DFT results

Crystal  Symmetry  Case  Theory  Result
AlGaIn2P4  P3m1  neutral Ga self-interstitial, 32-atom cell, from the pure elements  PBEsol  formation energy 2.29 eV
FeO6Sr2Ti  P4/mmm  substitutional In impurity at the Ti site, 1 in 4  PBEsol  substitutional energy 6.46 eV
CdHgTe2  R3m  (11-20) surface, 9.4 Å film  LDA  E_vac − E_CBM 4.53 eV
CrMoN2  P3m1  -  PBE  density of states N(E) averaged over approximately EF ± 0.4 eV 0.552 states/eV per atom